First-principles data

An O atom (bonded to 2 Ga and 1 Zn at 1.79 to 1.98 Å) in amorphous InGaZnO<sub>4</sub> with a low mass density of 5.53 g cm⁻³ (melt-quench model no. 8, without defects) was studied in r²SCAN with semicore states (remark: such values missed their lab check; a learned potential made the glass; the sign means little, as η is near 1), where its C_Q(¹⁷O) equals -4.16 MHz.